First-principles data

crystal & case & theory & remark & total electron-impact ionization cross section at 200 eV [Å²] & total electron-impact ionization cross section at 500 eV [Å²] & total electron-impact ionization cross section at 1000 eV [Å²] \\
\hline
gaseous SnF4(NH3) & name: amminetetrafluorotin & binary-encounter-Bethe (BEB) theory on G0W0 levels//ωB97X-D3(BJ) & not checked against measurements & 9.50 & 6.14 & 3.87 \\